Q: What does mBJ give for Al2CO (R-3m)?
A: The average electron effective mass is 0.34 m_e.

Q: What does r2SCAN meta-GGA give for cubic hafnium pyrovanadate (Pa-3, no. 205)?
A: The minimum optical phonon frequency ω<sub>min</sub> at the Γ point (imaginary modes negative) is 46.57 cm⁻¹, the mean electronic dielectric constant ε<sub>∞</sub> is 3.772, the directionally averaged long-wavelength refractive index is 1.942 and the n<sub>e</sub> − n<sub>o</sub> is 0.000.

Q: What does GGA-PBEsol give for FSZn (C2, no. 5)?
A: The mean electronic dielectric constant ε<sub>∞</sub> is 3.408 and the directionally averaged long-wavelength refractive index is 1.846.

Q: What does PET-MAD-S 1.6 (machine-learned potential) give for AsBeLi (P-6m2, no. 187) (remark: without LO-TO splitting)?
A: The ω<sub>max</sub>(Γ) is 536 cm⁻¹.

Task: estimate the MACE-MPA-0 (machine-learned potential) result for Au<sub>4</sub>V (I4/m, no. 87) (remark: not the ground state).
Answer: minimum optical phonon frequency ω<sub>min</sub> at the Γ point (imaginary modes negative) 58.91 cm⁻¹

Q: What does HSE06+D3 give for BrHISc (P6<sub>3</sub>mc, no. 186) (lattice parameters set to YHBrI values)?
A: The calculated direct gap E<sub>g</sub>,dir is 3.233 eV.

Q: What does SevenNet-l3i5 (machine-learned potential) give for CuGeTi (P4/nmm, no. 129)?
A: The G<sub>H</sub> is 51.72 GPa, the modulus of elasticity (Hill average) is 137.6 GPa, the elastic modulus C<sub>11</sub> is 170.5 GPa, the elastic modulus C<sub>12</sub> is 123.3 GPa, the elastic modulus C<sub>13</sub> is 92.41 GPa and the elastic modulus C<sub>33</sub> is 264.8 GPa.

Task: estimate the HSE06 hybrid DFT result for AlBiLaO<sub>6</sub>Sc (R3, no. 146).
Answer: calculated E<sub>g</sub> 4.04 eV

Task: estimate the r2SCAN meta-GGA result for Ba2SrSO6 (Fm-3m) (remark: without LO-TO splitting).
Answer: ω<sub>max</sub>(Γ) 746 cm⁻¹

Task: estimate the r2SCAN meta-GGA result for CsRbThSnS4 (P2/m) (remark: without LO-TO splitting).
Answer: ω<sub>max</sub>(Γ) 292 cm⁻¹

Q: What does HSE06 hybrid DFT give for Cd<sub>2</sub>Hg<sub>3</sub>S<sub>6</sub>Zn (Cm, no. 8)?
A: The volume per atom is 24.7 Å3/atom.

Task: estimate the HSE06 hybrid DFT result for AsLiRhY (F-43m, no. 216).
Answer: calculated E<sub>g</sub> 0.81 eV

Task: estimate the MS1 result for CdSnZn (P6<sub>3</sub>mc, no. 186).
Answer: DOS near E<sub>F</sub> (about ±0.2 eV) 0.367 states/eV per atom

Task: estimate the GGA-PBEsol result for Cd<sub>2</sub>Se<sub>3</sub>Zn (Cc, no. 9) (remark: doubtful).
Answer: mean electronic dielectric constant ε<sub>∞</sub> 7.952 and directionally averaged long-wavelength refractive index 2.820

Q: What does TM give for TiAl2 (Cmcm) (on the lattice of MoAl2)?
A: The DOS near E<sub>F</sub> (about ±0.2 eV) is 0.623 states/eV per atom.

Task: estimate the vdW-DF3-opt1 result for BaGaIrSr (R3m, no. 160).
Answer: volume per atom 33.1 Å3/atom

Q: What does DFT-LDA give for Cu<sub>2</sub>MgSSe<sub>3</sub>Si (Cm, no. 8)?
A: The average electron effective mass is 0.15 m_e.

Task: estimate the DFT-LDA result for AsCa<sub>4</sub>OSb (I4mm, no. 107) ((100)-plane biaxial strain: +1.6%, cell clamped out of plane).
Answer: minimum optical phonon frequency ω<sub>min</sub> at the Γ point (imaginary modes negative) 87.19 cm⁻¹

Task: estimate the BLYP result for AsIn<sub>5</sub>O<sub>2</sub>P<sub>2</sub>S (Pmm2, no. 25) (remark: doubtful: it includes the strain energy of another functional's geometry).
Answer: mixing energy relative to In<sub>5</sub>As<sub>3</sub>SO<sub>2</sub> and In<sub>5</sub>P<sub>3</sub>SO<sub>2</sub> in the Pmm2 structure 2.103 meV/atom

Q: What does HISS give for GeHfMo (Pnma, no. 62) ((010) biaxial strain, ε = -0.5%)?
A: The calculated E<sub>g</sub> is 0.00 eV.

Task: estimate the GGA-PBEsol result for CuNiSb<sub>2</sub> (P-3m1, no. 164) ((11-20) biaxial strain, ε = -1%).
Answer: minimum optical phonon frequency ω<sub>min</sub> at the Γ point (imaginary modes negative) 116.5 cm⁻¹

Task: estimate the r2SCAN meta-GGA result for ordered YSc<sub>0.5</sub>In<sub>0.5</sub>N<sub>2</sub> (Cmmm, no. 65) ((001) biaxial strain, ε = -1.2%).
Answer: cell parameter a 6.614 Å, lattice parameter b 9.407 Å, c lattice constant 3.391 Å, density 6.195 g/cm^3, average distance from each atom to its closest neighbor 2.317 Å and minimum first-shell distance around N 2.253 Å

Q: What does PET-OMAD-S (machine-learned potential) give for MgNb<sub>2</sub>Ni<sub>3</sub> (P4/mmm, no. 123) ((001)-plane biaxial strain: +1.6%, cell clamped out of plane)?
A: The E<sub>strain</sub> is 6.317 meV/atom and the ⟨σ<sub>∥</sub>⟩ (tension positive) is 4.474 GPa.

Q: What does HSE06+D3(BJ) give for BiCdF<sub>8</sub>Sb (Cm, no. 8)?
A: The minimum optical phonon frequency ω<sub>min</sub> at the Γ point (imaginary modes negative) is 64.86 cm⁻¹.